First-principles data

Compound, Case, Theory, Remark, Momentum-transfer cross section (at 100 eV) [Å²], Momentum-transfer cross section (at 300 eV) [Å²], Momentum-transfer cross section (at 1000 eV) [Å²], Momentum-transfer cross section (at 3000 eV) [Å²]
an isolated pair of neutral He and Se atoms, "lowest electronic state found, classical scattering by the repulsive part of the potential, by centre-of-mass energy", scalar-relativistic ωB97M-V, not checked against measurements, 1.37, 0.678, 0.253, 0.0912